Calculated properties

At the r²SCAN level, Ta₆Fe₇ μ phase shows a states at Fermi level with spin-orbit coupling of 0.78 per eV per atom and a cohesive energy with spin-orbit coupling of 6.05 eV/atom.